First-principles data

Pb₄GeS₂Se₃ (R3̄m, No. 166), (112̄0) biaxial strain, ε = -0.5%
functional: HSE
computed smallest direct gap: 0.654 eV
energy relative to the unstrained cell: 0.457 meV/atom
mean in-plane stress, positive in tension: -0.553 GPa

C₇H₅NS₅ (P1̄, No. 2), -1.5% [100] uniaxial strain
functional: optB86b-vdW
computed smallest direct gap: 1.216 eV

C₈H₈ClNO₆ (P1̄, No. 2), at 2 GPa
functional: HSE06+D3
computed smallest direct gap: 3.944 eV

CsCaSbCl6 (P312)
functional: B3PW91
computed smallest direct gap: 4.892 eV

C10H10Br4 (P21/c), at 6 GPa
functional: rVV10
computed smallest direct gap: 2.391 eV

Al₄InP₄Sb (R3m, No. 160), (0001) biaxial strain, ε = +1%
functional: SCAN
computed smallest direct gap: 1.045 eV

C₁₄H₄Se₁₂ (P1̄, No. 2)
functional: r²SCAN+rVV10
computed smallest direct gap: 1.080 eV

Be2HgSe3 (Cc)
functional: PBEsol0
computed smallest direct gap: 3.156 eV

SnAlBa₂As (P2₁/m, No. 11)
functional: HSE
computed smallest direct gap: 0.814 eV

CH₃N₃O₂Se (P1̄, No. 2)
functional: SG4
computed smallest direct gap: 3.567 eV

SnSi₄ (Imm2, No. 44)
functional: HSE
computed smallest direct gap: 1.013 eV

K2CAs2 (C2/m)
functional: DD-r²SCANH
computed smallest direct gap: 3.011 eV

Rb₂TeCl₄Br₂ (I4/mmm, No. 139)
functional: vdW-DF-cx
computed smallest direct gap: 2.332 eV

Zn₃BeSe₄ (I4̄2m, No. 121)
functional: DFT-LDA
computed smallest direct gap: 1.880 eV

C₂₀H₁₆Cl₄Cu₄N₄ (P1̄, No. 2)
functional: HSE06+D3(BJ)
computed smallest direct gap: 2.688 eV

B2Al4As5P (P3m1)
functional: HSE
computed smallest direct gap: 1.095 eV
hole mass (harmonic mean over directions): 0.305 m_e